Crystal & Space group & Case & Theory & Surface energy γ [J/m2] \\
\hline
(118)-oriented TaAl2 surface & I41/amd & - & r2SCAN meta-GGA & 1.59 \\
(102)-oriented AgZn2InTe4 surface & I-4 & - & r2SCAN meta-GGA & 0.30 \\
ScNiRu & Imma & (101) surface, no spin & r2SCAN meta-GGA & 2.17 \\
(001)-oriented NdBiOS2 surface & P4/nmm & - & r2SCAN+rVV10 & 0.29 \\
(0001)-oriented NdDy surface & R3m & - & r2SCAN+rVV10 & 0.92 \\
(131)-oriented TiCoPt surface & Cmcm & - & r2SCAN meta-GGA & 2.00 \\
(151)-oriented LiNi3AlO5 surface & C2/m & - & r2SCAN+U & 1.06 \\
(110)-oriented Mg2HgZnSe4 surface & I-42m & - & r2SCAN meta-GGA & 0.41 \\
(1-10)-oriented Zr13Zn2 surface & P-1 & - & r2SCAN meta-GGA & 1.75 \\
Zr3Cu4Ge2 & P-62m & (11-20) surface & r2SCAN meta-GGA & 1.89 \\
(001)-oriented Ca3MoO6 surface & P21/c & - & r2SCAN+rVV10 & 1.22 \\
(001)-oriented HfSe2S surface & P21/m & - & r2SCAN+rVV10 & 0.18 \\
(001)-oriented Li7Mo12S16 surface & P1 & - & r2SCAN meta-GGA & 0.44 \\
(10-17)-oriented KCu4Se2 surface & R-3m & - & r2SCAN meta-GGA & 0.28 \\
KIn2Bi3 & P-421m & (111) surface & r2SCAN+rVV10 & 0.44 \\
(001)-oriented tetragonal NbRu surface & - & - & r2SCAN meta-GGA & 2.45 \\